polar orthorhombic (Pca21) ZrO2 with Ce on 6.25% of the cation sites (stress-free, one quasi-random Zr30Ce2O64 cell, uniform polarization reversal with oxygen crossing the cation planes, through Pbcm) was studied in r2SCAN (remark: the same calculation in r2SCAN+rVV10 missed its lab check; real films switch at far lower fields), where its intrinsic coercive field from the maximum slope of the switching path, forward equals 14.1 MV/cm and its intrinsic coercive field from the maximum slope of the switching path, backward equals 14.0 MV/cm. Within r2SCAN+rVV10, a surface Al atom (bonded to 6 Ru and 4 Al, and to C of the adsorbate; level with the adsorbate-free surface's top heavy atom) beside intact adsorbed CH3 on clean (110) surface of RuAl (adsorbed at a surface density of 1.00 × 10¹⁴ per cm²) is found to have a shortest Al–Ru bond length of 2.55 Å, a maximum Al–Ru bond length of 2.60 Å, an Al-Al bond length (min) of 2.94 Å, a max. Al-Al bond distance of 2.97 Å and an Al–C bond length to the adsorbate of 2.26 Å. Within r2SCAN, IrAl (CsCl prototype), Σ3 (111)[1-10] symmetric tilt grain boundary, Ru on Al site (A = 0.62 nm² per solute) (remark: not checked against measurements; the fracture surfaces are metastable) is found to have a change in Griffith work of interfacial separation per solute atom (Rice-Wang, negative if embrittling), solute at the energetically preferred site on either fracture surface of 0.15 eV, a ΔW_sep (solute at its lowest-energy fracture-surface site) of 0.04 J m⁻² and a surface segregation energy from a substitutional site in bulk IrAl, solute at its most stable site on either fracture surface (negative if bound) of -1.38 eV. Within HSE06 on r2SCAN geometries, F-43m SiGe containing 7.3×10²⁰ cm⁻³ of In_Ge defects (3.12% of Ge sites) (non-SOC calculation, ordered alloy host at its undoped r2SCAN lattice constants, periodic neutral impurity array) (remark: not checked against measurements) is found to have a number of valence-band holes per acceptor of 1 and a calculated band gap of the pristine host of 1.091 eV. Within RPBE on rescaled rev-vdW-DF2 geometries, Ru/Si-terminated RuSi(110) (CsCl structure) with one Si atom at a depth of 2.1 Å replaced by Ge (remark: the same calculation in rev-vdW-DF2 missed its lab check on pure metals) is found to have a substitutional energy of Ge at the Si site (μ_Ge and μ_Si from the pure solids) of 1.07 eV and an E_seg (vs. equivalent site 4.2 Å deep, negative when this site is preferred) of 0.09 eV. Within RPBE//r2SCAN+rVV10, the reaction F(g) → F(surface) on initially bare Mo(100), after adsorbing 7.6 F per nm² (0.79 nm² cell) (remark: r2SCAN+rVV10 missed its lab check; r2SCAN+rVV10's magnetism here may be an artefact) is found to have a mean differential reaction energy over the range from zero to this coverage of -4.99 eV. Within harmonic transition-state theory on r2SCAN+rVV10//rev-vdW-DF2, the reaction HCl* → Cl* + H* on Co/Si-terminated CoSi(100) precovered with 8.5 Cl per nm² (in-plane cell area 1.17 nm²) (remark: the same calculation in rev-vdW-DF2 missed its lab check on clean surfaces' barriers; the surface itself rearranges; the slab's lower magnetic state isn't used) is found to have a log₁₀ of the forward rate constant kf (s⁻¹) at 200 °C of 3.8, a log₁₀ of the forward rate constant kf (s⁻¹) at 300 °C of 5.1, a log₁₀ of the forward rate constant kf (s⁻¹) at 400 °C of 6.0 and a log10 γ (reaction probability per gas-phase collision with the surface, no blocking by the layer, 300 °C) of -7.1. the reaction Ni(tmeda)(CH3)Cl* + H* → Ni(tmeda)Cl* + CH4* on Al/Ni-terminated NiAl(110) (tmeda: tetramethylethylenediamine) was studied in r2SCAN+rVV10//rev-vdW-DF2 (remark: the same calculation in rev-vdW-DF2 missed its lab check; a bond is so stretched that an adsorbate may be little more than its pieces; a lower minimum lies just before the saddle), where its reaction barrier referenced to the separately adsorbed reactants equals 0.11 eV. The reaction SiH2CH3* → SiH* + CH4(g) (elimination from an adsorbed fragment; the group's CH3 leaves with one of its own H atoms) at two bonded surface atoms (Ge-SiH2CH3 and Ge-H) on Si(110) surface with all other surface sites capped by H (A = 1.25 nm² per surface cell) was studied in r2SCAN+rVV10 (remark: not checked against measurements), where its reaction energy to the separated products equals 1.89 eV, its reaction energy ΔE before by-product desorption, products adsorbed equals 1.75 eV and its energy needed to release the adsorbed product into the gas phase equals 0.15 eV. rutile TiO2 codoped with 1 Lu_Ti and 1 F_O per 8 f.u. (most stable arrangement identified, unstressed, Imm2 (No. 44)) was studied in PBEsol (remark: not checked against measurements), where its ω_min of the optical phonons at Γ (24-atom cell, nonanalytic term excluded) equals 57 cm-1 and its maximum zone-center optical frequency ω_max for the 24-atom cell excluding LO-TO splitting equals 793 cm-1. a 5-atom Ag cluster on bare WC(0001), ending in W (lowest form found, unreacted with the surface) was studied in r2SCAN+rVV10 (remark: this method missed its lab check; a larger cell may hold a lower, longer shape), where its E_(N−1) + E1 − EN (adsorbed clusters and isolated adatom) equals 0.12 eV. Within PBE0-D3(BJ)/SMD//B3LYP-D4 with 12 explicit outer waters, the aqueous half-reaction [WO(OH)2(H2O)3]⁺ + e⁻ ⇌ [W(OH)4(H2O)2] (remark: the method's mean absolute error on like measurements is 0.19 V) is found to have a standard reduction potential vs. SHE of -0.96 V. A magnesium atom occupying a cadmium lattice site in wurtzite CdS was studied in DD-RSH-CAM, where its nearest-neighbor Mg-S distance (charge state +2) equals 2.34 Å, its Mg dopant offset from the lattice site at q = +2 equals 0.44 Å, its nearest-neighbor Mg-S distance (charge state 0) equals 2.44 Å and its Mg dopant offset from the lattice site at q = 0 equals 0.01 Å. Within r2SCAN + one-dimensional multiphonon theory with HSE06 coupling, interstitial Mo in 4H-SiC (P63mc) (net spin 1 μB at charge +1 and 0 μB at charge 0) (remark: other routes probably dominate; such values missed their lab check badly, and real capture can be far faster) is found to have a direct NMP hole capture cross section, 300 K, charge state 0 of 4e-23 cm². Within transition-state theory on optB88-vdW//r2SCAN+rVV10, the reaction O-H* + Hf(NMe2)4 → O-Hf(NMe2)3* + HNMe2 (Hf(NMe2)4 = tetrakis(dimethylamido)hafnium) at a full inhibitor layer of hexafluoroacetylacetone (enol) (bound by Hhfac + OH* → C5HO2F6* + H2O; 2.5 per nm²) on amorphous HfO2 with 6.7×10¹⁴ OH/cm² (supercell area 1.19 nm², p_gas = 10 Pa) (remark: not checked against measurements; a surface atom is drawn up, over an unknown barrier; an unconfirmed saddle; one patch of a glass that a learned potential made; with estimated vibrations) is found to have a lg(r_net / s⁻¹) per site, competing pathways excluded, T = 150 °C of -21.2, a lg(r_net / s⁻¹) per site, competing pathways excluded, T = 250 °C of -18.2 and a lg(r_net / s⁻¹) per site, competing pathways excluded, T = 350 °C of -16.1. Within r2SCAN with HSE06 band edges, an interstitial aluminum atom in Dy2O3 (Ia-3) (each chemical potential set to the energy per atom of the pure element) (remark: a lower state may be missing; an unsure finite-size correction; the guest's 4f shell is frozen; not checked against measurements) is found to have a defect formation energy at mid-gap of -0.76 eV and a stable charge state q at midgap EF of 3 e. An O atom (bonded to 2 In and 2 Ga at 1.84 to 2.41 Å) in amorphous indium gallium oxide with an atomic In:Ga ratio of 3:1 (non-defective cell, melt-quench realization 4) was studied in r2SCAN (remark: such values missed their lab check; a learned potential made the glass), where its ¹⁷O C_Q equals -3.35 MHz and its electric field gradient asymmetry parameter equals 0.74. Within r2SCAN, an O atom (of a hydroxyl; neighbours In at 2.19 Å (which has 5 O), In at 2.34 Å (6 O), In at 2.37 Å (6 O); H at 0.992 Å; 0.99 Å from the defect) at interstitial H (charge -1; as a hydroxyl; nearest metals In at 2.6 Å, In at 2.7 Å, In at 3.0 Å, In at 3.2 Å and In at 3.2 Å) in amorphous In2O3 (remark: not checked against measurements; a learned potential made the glass; it may ionize in a larger cell; metals trap two of the electrons, and in HSE06 such forms are almost never as stable as charge +1; includes a lasting rearrangement of the glass; without the cell's charged background, about 0.2 eV higher per unit of positive charge; with the core hole its sign may differ) is found to have an O 1s XPS binding energy shift (initial-state approximation) referenced to the mean of all O sites in the defect-free film of 0.96 eV and an initial-state ΔBE(O 1s) vs. the same atom without the defect of 1.33 eV. Within harmonic transition-state theory on optB88-vdW//rev-vdW-DF2, the surface reaction cyclo[CH2CH2CH2CHCHCH](ads) → chd(ads) + H(ads) on Rh(211) (chd: 1,3-cyclohexadiene) (remark: the same calculation in rev-vdW-DF2 missed its lab check on barriers) is found to have a log₁₀ of the forward rate constant kf (s⁻¹) at 200 °C of 9.6, a log₁₀ of the forward rate constant kf (s⁻¹) at 300 °C of 10.2, a log₁₀ of the forward rate constant kf (s⁻¹) at 400 °C of 10.6 and a log10 of the reverse reaction rate per site in s⁻¹ at unit coverages and 300 °C of 6.7. One CH4 molecule in OSG network (SiCOH) of composition Si22C22O33H66 with as many CH3 groups as silicon atoms (at the saddle point for passage through one cell's bottleneck, whose centre lies 1.67 Å from the closest atom of the undistorted glass network, closest approach 2.10 Å between H and H) was studied in r2SCAN+rVV10 (remark: the glass is a bond-switching model), where its ω_harm of the guest (highest mode, fixed host) equals 3180 cm-1, its harmonic vibrational frequency of the guest's 2nd highest mode with the glass atoms frozen equals 3140 cm-1, its 3rd largest harmonic wavenumber of the guest species with the host immobilized equals 3130 cm-1, its 4th highest harmonic frequency from the guest-only partial Hessian equals 3010 cm-1, its 5th highest harmonic frequency from the guest-only partial Hessian equals 1550 cm-1 and its 6th highest harmonic frequency from the guest-only partial Hessian equals 1540 cm-1. Within r2SCAN-D4/SMD//B3LYP-D4, the aqueous cleavage of the Si-H bond of Si(SiH3)(PH2)(OH)-H (a cluster model of silicon with phosphorus) by OH⁻ (3 extra explicit H2O, [etchant] = 1 M, associative pathway) (remark: this method missed its lab check) is found to have a ΔGPC relative to isolated reactants (T = 25 °C) of -96.0 kJ mol⁻¹. Within r2SCAN, a tin atom occupying a magnesium lattice site in MgO (Fm-3m) (charge 0, atom: Mg with 6 O at 1.97 to 2.12 Å, 4.3 Å from the defect) is found to have a QTAIM atomic charge of Mg in the ground state of 1.66 e and a Mg Bader charge variation ΔQ with respect to the perfect lattice of -0.01 e. gas-phase negative ion formation via e⁻ + GeCl2(CO) → GeCl(CO) + Cl⁻ was studied in B2GP-PLYP-D3(BJ)//ωB97X-D3(BJ) (remark: not checked against measurements), where its thermochemical reaction threshold ΔE(0 K) equals 0.26 eV. LuI2⁺ formation from gas-phase LuI3 (e⁻ + LuI3 → LuI2⁺ + I + 2e⁻) was studied in B2GP-PLYP-D3(BJ)//ωB97X-D3(BJ) (remark: not checked against measurements), where its thermochemical reaction threshold ΔE(0 K) equals 10.60 eV. the surface reaction Ta(NH3)Cl2(ads) → Ta(HCl)(NH2)Cl(ads) on N-terminated ε-TaN(10-11) was studied in optB88-vdW//rev-vdW-DF2 (remark: the same calculation in rev-vdW-DF2 missed its lab check; further bonds break past the saddle), where its ETS − EIS, with the adsorbed reactant as initial state equals 1.94 eV. Within ωB97M-V//ωB97X-D3(BJ), the gas-phase dissociation Al(vinyl)Cl⁻ → Al(vinyl)⁻ + Cl (remark: not checked against measurements) is found to have a dissociation energy at 0 K of 5.22 eV. A silicon atom occupying a zirconium lattice site in ZrAl3 (I4/mmm) (tetragonal D0₂₃ phase, Pearson symbol tI16) was studied in PBEsol (remark: not checked against measurements), where its defect formation energy relative to the lowest-energy Si site at the Al-rich limit where a native defect becomes spontaneous equals 0.19 eV, its defect formation energy relative to the lowest-energy Si site at the Zr-rich limit where a native defect becomes spontaneous equals 3.66 eV and its formation energy relative to the most stable Si site, at the midpoint of the chemical potential range equals 1.92 eV. Within ωB97X-D3(BJ), gaseous TiCpBr3 (name: tribromo(cyclopentadienyl)titanium) is found to have a Hirshfeld partial charge on titanium of 0.29 e, a cyclopentadienyl Hirshfeld charge q(Cp) of 0.17 e and a partial charge per Br atom (Hirshfeld) of -0.15 e. an isolated neutral Ar–Sr atom pair (lowest-lying state found, unrestricted orbitals) was studied in scalar-relativistic r2SCAN, where its excess of α over β electrons at an interatomic distance of 0.6 Å equals 0.00, its excess of α over β electrons at an interatomic distance of 0.7 Å equals 0.00, its excess of α over β electrons at an interatomic distance of 0.8 Å equals 0.00, its excess of α over β electrons at an interatomic distance of 0.9 Å equals 0.00, its excess of α over β electrons at an interatomic distance of 1 Å equals 4 and its excess of α over β electrons at an interatomic distance of 1.1 Å equals 4. Within transition-state theory on rev-vdW-DF2//r2SCAN+rVV10, RuO4 adsorbed on a full inhibitor layer of 2,2,6,6-tetramethyl-3,5-heptanedione (enol) (bound by Hthd → C11H19O2* + ½ H2; 1.9 per nm²), less one molecule per cell, on clean (0001) facet of Ru (A = 1.57 nm² per cell) (remark: not checked against measurements; the adsorbed precursor has a lower state, perhaps behind a barrier; with estimated vibrations) is found to have an Arrhenius activation energy of molecular desorption at 250 °C of 4.30 eV, a log10 of the molecular desorption rate constant in s⁻¹ at 150 °C of -33.6, a log10 of the molecular desorption rate constant in s⁻¹ at 250 °C of -23.7 and a log10 of the molecular desorption rate constant in s⁻¹ at 350 °C of -17.1. Within LAK on r2SCAN geometries, an In atom (bonded to 6 O; 3.82 Å from the defect) at an O vacancy (charge +2; the missing O was bonded to 1 In, 1 Ga and 1 Zn; nearest metals Zn at 2.4 Å, In at 2.5 Å, Ga at 2.7 Å, Zn at 3.0 Å and In at 3.2 Å) in low-density amorphous structure of InGaZnO4 at 5.53 grams per cubic centimetre (remark: such values missed their lab check, which had only other elements; a learned potential made the glass) is found to have a ¹¹⁵In quadrupolar coupling constant C_Q of -177 MHz. Si2Cl6 on p(2×1)-O/W(110), 0.5 ML O in threefold hollows (molecular adsorbate, areal density 0.88 nm⁻²) was studied in vdW-DF2 (remark: not checked against measurements; at best metastable, as a reacted form is lower in r2SCAN+rVV10), where its E_ads (negative for stable adsorption) equals -0.58 eV.